[r2SCAN+rVV10] rubidium tin arsenide RbSn3As3 (space group Pnma): total magnetic moment per atom = 0.00 Bohr magnetons per atom
[r2SCAN+U] Ba3Mn2O7 (space group I4/mmm): total magnetic moment per atom = 0.00 Bohr magnetons per atom